{"formula": "Si(110) with a full top-site H termination (one H per top Si atom) after adsorbing 9.6 H per nm²", "case": "removal of one surface atom as SiH4(g), 1.25 nm² supercell", "xc": "RPBE//r²SCAN+rVV10", "remark": "not checked against measurements; a rebuilt layer, which a real surface needn't reach; an upper bound", "minimum removal energy over the sites sampled, any ligands coming from the surface [eV]": 0.14}
{"formula": "structurally rearranged OH-functionalized amorphous InGaZnO4 surface following OH-to-F ligand exchange at 6.9 nm⁻²", "case": "removal of one surface atom as ZnF2(g), 1.16 nm² supercell", "xc": "rev-vdW-DF2//r²SCAN+rVV10", "remark": "not checked against measurements; an upper bound; one patch of a glass that a learned potential made", "minimum removal energy over the sites sampled, any ligands coming from the surface [eV]": 3.43}